Simulation summary

Formula & Case & Theory & Remark & Stable charge across the gap of Ge [e] \\
\hline
a Ge dangling bond (backed by two Ge and one O) with P in place of the Ge near the interface of Al2O3 on Ge(001) & 0.2 Å into the Ge from interface 2, the lower (001) face of Ge against Al2O3 & HISS & one site in one model; shallow levels aren't counted & 0.00 \\
Ge dangling bond back-bonded to three Ge atoms near the GeO$_2$/Ge(001) interface (model 2) & 0.0 Å into the Ge from interface 2 & r²SCAN & one site in one model; shallow levels aren't counted & -1 \\